r2SCAN meta-GGA run on FeCo₅Rh₂ in Amm2 finished: density = 9.75 g/cm3, ΔE vs. competing phases = 81 meV/atom, energy of cohesion = 4.89 eV/atom, DOS at EF = 0.81 per eV per atom
r2SCAN+rVV10 run on Ba₂LaCu₂Si₂ in R3̄m finished: density = 4.81 g/cm3, ΔE vs. competing phases = 32 meV/atom, energy of cohesion = 4.26 eV/atom, DOS at EF = 0.38 per eV per atom
r2SCAN+rVV10 run on CsNiIr₂Te₆ in P3̄1m finished: density = 6.26 g/cm3, ΔE vs. competing phases = 79 meV/atom, energy of cohesion = 3.98 eV/atom, DOS at EF = 0.30 per eV per atom
r2SCAN meta-GGA run on TaIr₃Pd₂ in P3̄m1 finished: density = 18.09 g/cm3, ΔE vs. competing phases = 27 meV/atom, energy of cohesion = 6.73 eV/atom, DOS at EF = 0.68 per eV per atom
r2SCAN+U run on O3-KCrO₂ finished: density = 4.25 g/cm3, ΔE vs. competing phases = -66 meV/atom
r2SCAN meta-GGA run on ThPt₃ in Pm3̄m finished: density = 18.09 g/cm3, ΔE vs. competing phases = 32 meV/atom, energy of cohesion = 6.85 eV/atom, DOS at EF = 0.34 per eV per atom
LAK run on Ba₇Ca₁₆ZnP₁₆ in P3m1 finished: density = 2.88 g/cm3, ΔE vs. competing phases = 62 meV/atom
r2SCAN meta-GGA run on NbNi2 in Immm finished: density = 9.09 g/cm3, ΔE vs. competing phases = 48 meV/atom, energy of cohesion = 5.43 eV/atom, DOS at EF = 0.69 per eV per atom
r2SCAN meta-GGA run on CaPoO3 in Pnma finished: density = 6.54 g/cm3, ΔE vs. competing phases = -27 meV/atom, energy of cohesion = 4.57 eV/atom
r2SCAN+rVV10 run on Ba₂CdTeO₆ in I4/m finished: density = 6.99 g/cm3, ΔE vs. competing phases = -77 meV/atom, energy of cohesion = 4.79 eV/atom
r2SCAN meta-GGA run on ZrMo₂O₈ in P4/nnc finished: density = 4.13 g/cm3, ΔE vs. competing phases = 14 meV/atom, energy of cohesion = 6.13 eV/atom; vs experiment: ZrMo2O8 (phase not stated): density 3.9 g/cm³
r2SCAN meta-GGA run on ZnGa₁₁N₁₂ in P31m finished: density = 6.04 g/cm3, ΔE vs. competing phases = 53 meV/atom, energy of cohesion = 4.28 eV/atom, DOS at EF = 0.17 per eV per atom
r2SCAN+rVV10 run on CsNi3Ge3Si in R-3m, no spin finished: density = 6.11 g/cm3, energy of cohesion = 4.32 eV/atom, DOS at EF = 0.386 per eV per atom
r2SCAN meta-GGA run on CsAgTe in P4/nmm finished: density = 5.66 g/cm3, ΔE vs. competing phases = 49 meV/atom, energy of cohesion = 2.68 eV/atom
r2SCAN+rVV10 run on Ac4GaN5 in Cmc21 finished: density = 9.11 g/cm3, ΔE vs. competing phases = 63 meV/atom, energy of cohesion = 5.45 eV/atom
r2SCAN meta-GGA run on GePoO₄ in I4₁/amd finished: density = 7.19 g/cm3, energy of cohesion = 4.32 eV/atom